Calculated properties

1. CNNbW in P3m1, no. 156: PBEsol volume 11 Å³ per atom
2. ClH₂LiO in Cmcm, no. 63, +1.5% biaxial strain in the (100) plane: WC energy relative to the unstrained cell 0.821 meV/atom, mean in-plane stress, positive in tension 0.807 GPa
3. 2H-CuInO₂, -3% biaxial strain in the (0001) plane, other dimensions held: PBEsol lowest optical phonon at the zone centre (negative if imaginary) 26.17 cm⁻¹
4. Ti3W3Al2C4 in P-3m1: PET-MAD-S 1.6 (machine-learned potential) shear modulus (Hill average) 119.5 GPa, Young's modulus (Hill average) 295.6 GPa, elastic constant C11 318.1 GPa, elastic constant C12 93.48 GPa, elastic constant C13 134.6 GPa, elastic constant C33 324.0 GPa